Computed values

Crystal	Space group	Case	Method	Remark	Result
WMo$_2$O$_9$	No. 65	-	LDA+U	-	average volume per atom 15 Å³/atom
vacancy-ordered double perovskite rubidium hexachloropalladate(111) slab	-	5.7 Å thick film	vdW-DF	doubtful: it includes the strain energy of another functional's geometry	surface energy σ 0.2 J/m^2
D019 trititanium aluminide	-	Ge$_{\mathrm{Al}}$, on 1 of 6 sublattice sites	GGA-PBEsol	-	substitution energy -0.8 eV
Ti$_2$ZrHfGe$_2$Si$_6$	No. 5	-	GGA-PBE	-	density of electronic states g(E) within roughly 0.4 eV on either side of the Fermi level 0.350 states/eV per atom